ZnSc2P in Amm2, #38 was studied in r²SCAN, where its mean Bader basin volume (Sc) equals 12.0 Å³, its mean Bader basin volume (Zn) equals 22.2 Å³ and its mean Bader basin volume (P) equals 25.4 Å³.
Pt4AuZn10 in R-3m was studied in r²SCAN, where its mean Bader basin volume (Pt) equals 23.9 Å³, its mean Bader basin volume (Au) equals 24.6 Å³ and its mean Bader basin volume (Zn) equals 14.0 Å³.
Within r2SCAN+rVV10, MnSbS2Br in C2/m, #12 is found to have a mean Bader basin volume (Mn) of 11.7 Å³, a mean Bader basin volume (Sb) of 21.5 Å³, a mean Bader basin volume (S) of 24.8 Å³ and a mean Bader basin volume (Br) of 31.3 Å³.
Within r²SCAN, Ba2ScGaO5 in Imma is found to have a mean Bader basin volume (Ba) of 23.1 Å³, a mean Bader basin volume (Sc) of 8.5 Å³, a mean Bader basin volume (Ga) of 9.3 Å³ and a mean Bader basin volume (O) of 14.7 Å³.
Zr2AgS4 in Fd-3m, #227 was studied in r²SCAN, where its mean Bader basin volume (Ag) equals 21.7 Å³, its mean Bader basin volume (Zr) equals 13.1 Å³ and its mean Bader basin volume (S) equals 26.6 Å³.
BiAu3Mg2 in P4/mmm, #123 was studied in r²SCAN, where its mean Bader basin volume (Mg) equals 5.7 Å³, its mean Bader basin volume (Au) equals 27.3 Å³ and its mean Bader basin volume (Bi) equals 25.1 Å³.
Within r2SCAN+rVV10, CuGdBaSe2S in Cmcm, #63 is found to have a mean Bader basin volume (Ba) of 26.1 Å³, a mean Bader basin volume (Gd) of 16.6 Å³, a mean Bader basin volume (Cu) of 14.2 Å³, a mean Bader basin volume (Se) of 32.4 Å³ and a mean Bader basin volume (S) of 26.1 Å³.
PbGe(PO4)2 in C2/m was studied in r²SCAN, where its mean Bader basin volume (Pb) equals 21.7 Å³, its mean Bader basin volume (Ge) equals 5.7 Å³, its mean Bader basin volume (P) equals 2.8 Å³ and its mean Bader basin volume (O) equals 14.4 Å³.
Within r²SCAN, Ag5Sb in Amm2, #38 is found to have a mean Bader basin volume (Ag) of 18.1 Å³ and a mean Bader basin volume (Sb) of 23.6 Å³.
Within r2SCAN+rVV10, CaHfBi2 in R3m is found to have a mean Bader basin volume (Ca) of 15.8 Å³, a mean Bader basin volume (Hf) of 17.3 Å³ and a mean Bader basin volume (Bi) of 43.0 Å³.
C15H11I2MnN3 in C2/c was studied in r2SCAN+rVV10, where its mean Bader basin volume (Mn) equals 13.2 Å³, its mean Bader basin volume (C) equals 10.3 Å³, its mean Bader basin volume (N) equals 13.6 Å³, its mean Bader basin volume (H) equals 6.4 Å³ and its mean Bader basin volume (I) equals 53.5 Å³.
Within r²SCAN, ordered Hf0.5Ti0.5AgGe2 in P4mm, #99 is found to have a mean Bader basin volume (Hf) of 14.5 Å³, a mean Bader basin volume (Ti) of 11.2 Å³, a mean Bader basin volume (Ag) of 17.0 Å³ and a mean Bader basin volume (Ge) of 19.4 Å³.